DFT results

At the PBEsol level, HgZnS2 (space group Cm) (+1.5% biaxial strain in the (010) plane) shows an energy relative to the unstrained cell of 3.093 meV/atom and a mean in-plane stress, positive in tension of 1.565 GPa. At the LDA level, Ag3Cu3Sn2 (space group Pmm2) (+2% biaxial strain in the (001) plane, other dimensions held) (remark: doubtful) shows an energy relative to the unstrained cell of 10.76 meV/atom. At the Buckingham (force field) level, titanium dioxide-B (-3% biaxial strain in the (001) plane) shows an energy relative to the unstrained cell of 28.10 meV/atom and a mean in-plane stress, positive in tension of -13.21 GPa. According to PBE, SnGeSi$_2$O$_8$ (space group C2) (-2.4% biaxial strain in the (100) plane) has an energy relative to the unstrained cell of 2.984 meV/atom and a mean in-plane stress, positive in tension of -0.949 GPa.